r²SCAN gives Zn3Au4AgLa2 (space group P-4m2) a partial DOS of La 5d states at E_F per eV and La atom of 1.17, a partial DOS of La 4f states at E_F per eV and La atom of 0.15, a partial DOS of Ag 4d states at E_F per eV and Ag atom of 0.039, a partial DOS of Au 5d states at E_F per eV and Au atom of 0.074 and a partial DOS of Zn 3d states at E_F per eV and Zn atom of 0.008. r²SCAN gives PdSrBaSi3 (space group Fmmm) a partial DOS of Ba 5d states at E_F per eV and Ba atom of 0.44, a partial DOS of Sr 4d states at E_F per eV and Sr atom of 0.50, a partial DOS of Pd 4d states at E_F per eV and Pd atom of 0.31 and a partial DOS of Si 3p states at E_F per eV and Si atom of 0.52. r²SCAN predicts that Rh7Zr4Ge6 (space group Im-3m) has a partial DOS of Zr 4d states at E_F per eV and Zr atom of 0.41, a partial DOS of Rh 4d states at E_F per eV and Rh atom of 0.38, a partial DOS of Ge 4s states at E_F per eV and Ge atom of 0.047 and a partial DOS of Ge 4p states at E_F per eV and Ge atom of 0.093. r²SCAN gives Pd5CrSb (space group P4/mmm) a partial DOS of Cr 3d states at E_F per eV and Cr atom of 1.34, a partial DOS of Pd 4d states at E_F per eV and Pd atom of 0.29, a partial DOS of Sb 5s states at E_F per eV and Sb atom of 0.086 and a partial DOS of Sb 5p states at E_F per eV and Sb atom of 0.33.